First-principles data

HfTaIn4 (P4/mmm) by rev-vdW-DF2 => average DOS within approximately ±0.4 eV of the Fermi level 0.503 states/eV per atom
CaPdRuSi2 (F222) by DFT-PBEsol => average DOS within approximately ±0.4 eV of the Fermi level 0.401 states/eV per atom, Γ-point frequency of the computational cell's topmost phonon branch 416.1 cm⁻¹
Zr3WSSe7 (Pm), on the lattice of Mo3WSSe7 by rVV10 => average DOS within approximately ±0.4 eV of the Fermi level 0.586 states/eV per atom
AlCu4GaS6 (Cm) by r2SCAN+D4 => average DOS within approximately ±0.4 eV of the Fermi level 0.502 states/eV per atom
AsIn6N2P2Sb (P1) by DFT-r2SCAN => average DOS within approximately ±0.4 eV of the Fermi level 0.056 states/eV per atom
Al9Ti2W (Fmmm) by r2SCAN+D3(BJ) => average DOS within approximately ±0.4 eV of the Fermi level 0.271 states/eV per atom
As4Bi2Ga3In3 (P3m1) by vdW-DF-cx => average DOS within approximately ±0.4 eV of the Fermi level 0.123 states/eV per atom
Ag3Ni (C2/m) by DFT-HSE06 => average DOS within approximately ±0.4 eV of the Fermi level 0.246 states/eV per atom, max. atomic spin moment ms 1.008 μB
Mo2Nb2RhTa (I4mm), under an applied pressure of 4 GPa by r2SCAN+SOC => average DOS within approximately ±0.4 eV of the Fermi level 0.637 states/eV per atom
Ti3Cr2Si2C7 (R3m), on the lattice of Ti3Mo2Si2C7 by DFT-r2SCAN => average DOS within approximately ±0.4 eV of the Fermi level 0.159 states/eV per atom, DOS spin polarization near EF 46.93 %, max. atomic spin moment ms 2.036 μB
Ta4NbW (Amm2) by DFT-HSE06 => average DOS within approximately ±0.4 eV of the Fermi level 0.913 states/eV per atom, Γ-point frequency of the computational cell's topmost phonon branch 198.2 cm⁻¹, Nb5W–Ta5W mixing energy (Cmmm endmembers as reference) -1.483 meV per atom
ordered W0.5Mo0.5Pt2 (P4/mmm) by r2SCAN-L => average DOS within approximately ±0.4 eV of the Fermi level 0.727 states/eV per atom